Calculated properties

Formula; Symmetry; System; Theory; Result
Cd2Ga3CrO8; R-3m, no. 166; -; r2SCAN+U; theoretical E_g^dir 2.18 eV
Ni5Ge2B; I4/mcm, no. 140; -; PBE; "density ρ 8.34 g/cm3; cohesive energy 4.96 eV/atom; total density of states (TDOS) at E_F 0.30 per eV per atom"
NaLuHgF6; P-3, no. 147; -; PBE0; "theoretical E_g^dir 6.21 eV; theoretical band gap in the presence of spin-orbit coupling 5.99 eV; density ρ 7.72 g/cm3; E_hull (compound itself excluded from the hull) 4 meV/atom"
LiMn2P; F-43m, no. 216; -; r2SCAN; "maximum local magnetic moment 3.36 Bohr magnetons; magnetic polarization J 0.51 T; abs((N_↑ − N_↓)/(N_↑ + N_↓)) at E_F 100 %"
Na2Pb3; P4132, no. 213; nonmagnetic calculation; r2SCAN; ΔE_f -0.16 eV/atom
NaCaSb; P-62m, no. 189; -; HSE06; theoretical bandgap 1.52 eV
Na3Ni10O20; P-1, no. 2; -; r2SCAN+rVV10; "density ρ 4.32 g/cm3; E_hull (compound itself excluded from the hull) 12 meV/atom; cohesive energy 4.49 eV/atom"
Er3Pt2Ge3; Cmcm, no. 63; nonmagnetic calculation; PBE; ΔE_f -1.06 eV/atom
perovskite YCrO3; -; -; r2SCAN+U; "maximum altermagnetic spin splitting 0.11 eV; average AM spin splitting 0.020 eV; stabilization energy of the best altermagnetic state over the best non-altermagnetic state 3.1 meV per magnetic atom"
Cs2KZn3As3; P-6m2; -; HSE06; theoretical E_g^dir 1.15 eV
BaEuZn2Si2; P-3m1, no. 164; -; r2SCAN; theoretical bandgap 0.00 eV
NaBiPd2F8; I422; -; r2SCAN+rVV10; bulk modulus B_0 75 GPa